DFT results

Q: What does r2SCAN+rVV10 with HSE06 band edges give for orthorhombic NiSi(001)/tetragonal AlInP2(100) [zincblende (110)] (remark: this method failed a lab check: a barrier's change between two metals on one substrate)?
A: The n-type Schottky barrier height is 1.33 eV and the p-type Schottky barrier height is 0.856 eV.

Q: What does r2SCAN+rVV10 with HSE06 band edges give for rhombohedral MoB2(10-11)/cubic SrTe(100) (remark: this method failed a lab check: a barrier's change between two metals on one substrate)?
A: The n-type Schottky barrier height is 0.474 eV and the p-type Schottky barrier height is 1.72 eV.

Task: estimate the r2SCAN+rVV10 with HSE06 band edges result for α-In2Se3 monolayer (tetrahedral In down) on a NbC(100) electrode (remark: this method failed a lab check: a barrier's change between two contacts, against spectra).
Answer: n-type Schottky barrier height -0.00533 eV and p-type Schottky barrier height 1.54 eV

Task: estimate the r2SCAN with HSE06 band edges result for GaSb(110) covered by NbSi2 (remark: this method failed a lab check: a barrier's change between two contacts on one III–V crystal; this method failed a lab check: a barrier's change between two nitrides or other such compounds on Si or Ge).
Answer: n-type Schottky barrier height 0.421 eV and p-type Schottky barrier height 0.116 eV

Task: estimate the r2SCAN+rVV10 with HSE06 band edges result for Cmcm Pd3Te2(021) on Immm Li2PdO2(001) (remark: this method failed a lab check: a barrier's change between two metals on one substrate).
Answer: n-type Schottky barrier height 1.65 eV and p-type Schottky barrier height 1.60 eV

Task: estimate the r2SCAN+rVV10 with HSE06 band edges result for hexagonal VB2(10-11)/hexagonal Si3N4(10-10) (remark: this method failed a lab check: a barrier's change between two metals on one substrate).
Answer: n-type Schottky barrier height 3.11 eV and p-type Schottky barrier height 2.68 eV

Task: estimate the r2SCAN+rVV10 with HSE06 band edges result for L12-ordered CuAu3(100)/tetragonal Cu2WS4(001) (remark: this method failed a lab check: a barrier's change between two metals on one substrate).
Answer: n-type Schottky barrier height 0.672 eV and p-type Schottky barrier height 1.63 eV

Q: What does r2SCAN+rVV10 with HSE06 band edges give for TiN(001) on tetragonal zirconia-type ZrO2(101)?
A: The n-type Schottky barrier height is 1.22 eV.
Experiment gives TiN on ZrO2 a Schottky barrier for electrons of 2 eV (film, in ZrO2/SrO/ZrO2 capacitor stack, approximate, internal photoemission).